Within DD-r2SCANH with spin-orbit coupling, Rb3AuSn2O3 (rubidium gold tin oxide) (#164) is found to have a bandgap difference (lowest direct − fundamental, DD-r2SCANH) of 0.09 eV.
LaAgAu intermetallic (#62) was studied in r²SCAN, where its B0 equals 77 GPa.
Within PBE, La2MgPtGe2 (lanthanum magnesium platinum germanide) (#156) is found to have a volumetric mass density of 7.28 g cm⁻³, an energy relative to competing phases of 32 meV per atom, a crystal binding energy relative to isolated atoms of 4.68 eV per atom and a D(EF) of 0.13 per eV per atom.
LiYSb2 (P4/nmm) (no spin) was studied in r²SCAN, where its E_form equals -0.9 eV per atom.